DFT results

| formula | symmetry | functional | remark | total magnetic moment per atom [μB per atom] | experiment |
|---|---|---|---|---|---|
| FeB | Cmcm, no. 63 | PBEsol | the magnetic order is undecided | 0.6 | FeB (Pnma): saturation moment per atom = 0.56 μB (extrapolated to 0 K) |
| TaCO4 | R-3 | r2SCAN+rVV10 | - | 0.0 | - |
| SrCaScO₃Cl | P4/nmm, no. 129 | r2SCAN+rVV10 | - | 0.0 | - |
| pyrite-type GeO₂ | - | r2SCAN | - | 0.0 | - |
| Te₂S₆ | P2₁/c, no. 14 | r2SCAN+rVV10 | - | 0.0 | - |
| Ba₂GeO₃ | P2₁/c, no. 14 | r2SCAN+rVV10 | - | 0.0 | - |
| Sc(H₂PO₄)₃ | R3c, no. 161 | r2SCAN+rVV10 | - | 0.0 | - |
| GeTc2O6 | P42/mnm | r2SCANh | - | 0.0 | - |